Simulation summary

According to r2SCAN, LiTaO2 [P3m1] (P3m1 order with 38% unlike pairs) has a density of 9.154 g cm⁻³, a mean nearest-neighbor separation of 2.068 Å, a lattice parameter along the a axis of 2.888 Å and a c-axis length of 22.09 Å.
According to PBEsol, KHgTe [C2/m] has a density of 5.849 g cm⁻³, a mean nearest-neighbor separation of 3.044 Å, a lattice parameter along the a axis of 11.83 Å, a b lattice parameter of 4.745 Å, a c-axis length of 7.551 Å and a conventional-cell β of 100.3 °.